{"compound": "amorphous HfO2 with 6.7 F per nm²", "system": "reaction MoCl5 → MoCl4* + Cl*, 1.19 nm² cell", "method": "optB88-vdW//r²SCAN+rVV10", "remark": "not checked against measurements; one patch of a glass that a learned potential made; the slab has a lower form", "reaction energy (from the separated reactants to the adsorbed products, with the surface annealed) [eV]": -2.02}